| compound | symmetry | system | method | remark | result |
|---|---|---|---|---|---|
| MgCd4Zn3S8 (magnesium cadmium zinc sulfide) | Pm | neutral S monovacancy (site 3 of 8), 32-atom simulation cell, with respect to the elemental phases | r2SCAN+D3(BJ)-ATM | doubtful: it includes the strain energy of another functional's geometry | formation enthalpy 3.81 eV |
| 1T-zirconium(IV) telluride | P-3m1 | Pb incorporated on the Zr sublattice, 5.56% Pb doping | rVV10 | - | DOS within ~0.4 eV of EF 0.347 states/eV per atom |
| Ba5SeS3Te | Cm | - | PBE0 | - | calculated Eg 3.42 eV |
| B2 TiRu(110) | - | 6.5-Å-thick slab | PBEsol | - | DOS within ~0.2 eV of EF 0.750 states/eV per atom |
| infinite-layer LaNiO2 | - | Ce incorporated on the La sublattice, 1 out of 8 | PBEsol | doubtful | total spin moment per cell 0.233 μB |
| InGaZnO4 (indium gallium zinc oxide) | R3m | Fe incorporated on the Zn sublattice, 1 out of 4 | r2SCAN | doubtful: the run may have ended in a false, metastable or unconverged electronic or spin state | ΔE_sub 1.00 eV |
| Pt3Cu4 | I4/mmm | (001) surface, 12.1 Å film | PBEsol | - | calculated Eg 0.00 eV |
| intermetallic Ba6Au2Al | Fmmm | - | HSE06 | - | calculated Eg 0.00 eV |